Calculated properties

We ran HSE06 ΔSCF on r2SCAN geometries on a Zn atom (neighbours O at 1.93, 1.96, 1.99 and 2.00 Å; nearest metal Zn at 2.93 Å) in amorphous Ga-Zn-O with Ga:Zn = 1:5 (undefected host, quenched structure no. 4) (remark: not checked against measurements; a learned potential made the glass) and found that its core-level Zn 2p binding-energy shift (relative to its element's mean in the defect-free film) is -0.05 eV.
We ran LAK ΔSCF on r2SCAN geometries on a Zn atom (with a share of the trapped electrons; neighbours O at 1.97 and 2.03 Å; nearest metal Zn at 2.47 Å; 1.23 Å from the defect) at an O vacancy with one H 2.7 Å away (charge -1; as H on metal; the missing O was bonded to 1 In and 2 Zn; the metals nearest to the vacant site are Zn at 1.2 Å, Zn at 1.8 Å, In at 2.3 Å, Ga at 2.9 Å and Ga at 2.9 Å) in amorphous InGaZnO4 (remark: not checked against measurements; a learned potential made the glass; metals trap two of the electrons, and in HSE06 such forms are almost never as stable as charge +1; without the cell's charged background, about 0.2 eV higher per unit of positive charge) and found that its core-level Zn 2p binding-energy shift (relative to its element's mean in the defect-free film) is 0.50 eV.
We ran r2SCAN ΔSCF on a Zn atom (neighbours O at 1.98, 2.01 and 2.13 Å; H at 1.66 Å; nearest metal In at 2.72 Å; 1.66 Å from the defect) at an O vacancy with one H 2.5 Å away (charge -1; as H on metal; the missing O was bonded to 1 In and 3 Zn; the metals nearest to the vacant site are In at 1.6 Å, Zn at 1.8 Å, Zn at 1.8 Å, Zn at 2.1 Å and In at 3.4 Å) in amorphous In-Zn-O with In:Zn = 1:2 (remark: not checked against measurements; a learned potential made the glass; it may ionize in a larger cell; metals trap two of the electrons, and in HSE06 such forms are almost never as stable as charge +1; without the cell's charged background, about 0.2 eV higher per unit of positive charge) and found that its core-level Zn 2p binding-energy shift (relative to its element's mean in the defect-free film) is -0.01 eV.